First-principles data

RPBE//r2SCAN+rVV10 predicts that the reaction Cl* + H* → HCl(g) (recombinative desorption) at facing atoms of two dimer rows (Si-Cl and Ge-H) on otherwise bare Si(001)-(2×1) (surface supercell of 2.36 nm²) (remark: r2SCAN+rVV10 missed its lab check on barriers; a state with two lone dangling bonds may have a lower, spin-polarized form) has an E<sub>a</sub> of 1.57 eV, a reverse barrier from the adsorbed products of 0.15 eV and an overall barrier height, largest energy difference between any state and a later, higher one, counting desorption of 1.57 eV. RPBE//r2SCAN+rVV10 predicts that the etch step (*Si)SiH3 + HF(g) → *SiH + SiH3F(g) (HF breaking the last Si-Si back bond) on H-terminated Si(111) with one H per top-layer Si atom (cell area 1.15 nm²) (remark: r2SCAN+rVV10 missed its lab check on barriers) has an activation energy from the adsorbed state of 1.56 eV, a ΔE<sub>TS</sub> (relative to the separated reactants) of 1.59 eV and a reverse barrier from the adsorbed products of 2.53 eV. RPBE//r2SCAN+rVV10 predicts that the reaction Hf-O-H* + Sn(NMe2)4 → Hf-O-Sn(NMe2)3* + HNMe2 (next cycle's ligand exchange; following O-H* + HfCl4 → O-HfCl3* + HCl and then O-HfCl3* + H2O → O-HfCl2(OH)* + HCl and then O-HfCl2(OH)* + H2O → O-HfCl(OH)2* + HCl and then O-HfCl(OH)2* + H2O → O-Hf(OH)3* + HCl; the grafted Hf is bonded to one O and one OH of the surface) on α-cristobalite SiO2(101) with 4.9 single silanols per nm² (1.63 nm² cell) (remark: r2SCAN+rVV10 missed its lab check on barriers) has an activation energy from the adsorbed state of 0.11 eV, an energy of the transition state above the separated reactants of 0.18 eV, a reverse barrier from the adsorbed products of 0.44 eV and an overall barrier height, largest energy difference between any state and a later, higher one, counting desorption of 0.26 eV. optB88-vdW//r2SCAN+rVV10 predicts that the reaction [C5H8O2]H* + RuO4 → [C5H8O2]ORuO2(OH)* at a full inhibitor layer of pivalic acid (bound by tBuCOOH + NH2* → C5H9O2* + NH3; 3.4 per nm²) on amorphous Si<sub>3</sub>N<sub>4</sub> with surface densities of 4.3 NH<sub>2</sub> and 4.3 NH per nm² (supercell area of 1.16 nm²) (remark: not checked against measurements; an unconfirmed saddle; its edge-sharing tetrahedra may be unusually reactive; its electronic state is in doubt; one patch of a glass that a learned potential made; the slab has a lower form) has an activation barrier from the adsorbed state of 1.31 eV. HSE06-D3(BJ)//r2SCAN+rVV10 gives the etch step (*Ge)(*GeH)2GeH + HF(g) + HF(g) → (*Ge)(*GeH)2GeF + HF(g) + H2(g) (HF replacing H, with a second HF as the proton's relay) on Ge(110), with one H on each top Ge atom (1.36 nm² cell) (remark: r2SCAN+rVV10 missed its lab check on barriers) an activation energy from the adsorbed state of 1.46 eV, a ΔE<sub>TS</sub> vs. isolated reactants of 0.98 eV and a reverse barrier from the adsorbed products of 1.68 eV. optB88-vdW//r2SCAN+rVV10 gives the reaction O-H* + AlMe2(OiPr) → O-AlMe2* + iPrOH (AlMe2(OiPr) = isopropoxodimethylaluminium) on model native oxide of Cu: Cu<sub>2</sub>O(100), bridging OH coverage 5.6 per nm² (supercell area of 1.43 nm²) (remark: r2SCAN+rVV10 missed its lab check on barriers; includes a rearrangement of the surface) an activation barrier from the adsorbed state of 0.53 eV. RPBE//r2SCAN+rVV10 gives the reaction SiH4 → SiH3* + H* (dissociative adsorption) on bare TiN film surface, (100) orientation (surface supercell of 1.16 nm²) (remark: r2SCAN+rVV10 missed its lab check on barriers; its electronic state is in doubt) an activation energy from the adsorbed state of 0.67 eV, an energy of the transition state above the separated reactants of 0.96 eV, a barrier for the reverse reaction of 0.43 eV and a ΔE‡_overall, largest rise from any state to a subsequent one of 0.96 eV. r2SCAN+rVV10 gives the etch step O3(g) → 3 O (each on 3 W) (O3 breaking its O-O bond) on clean W(110) (cell area 1.13 nm²) (remark: not checked against measurements; no saddle was found) a ΔE‡ relative to the initial state of 0.00 eV. rev-vdW-DF2//r2SCAN+rVV10 gives the reaction Hf(NO3)4 → HfN4O12* (with its ring open) at a full inhibitor layer of butanethiol (bound by BuSH → C4H9S* + ½ H2; 5.7 per nm²) on clean Ru(0001) (supercell area of 1.57 nm²) (remark: not checked against measurements; an unconfirmed saddle; the adsorbed precursor is ionized, so this holds only at about one per cell; the inhibitors move aside, over an unknown barrier) an activation barrier from the adsorbed state of 3.07 eV.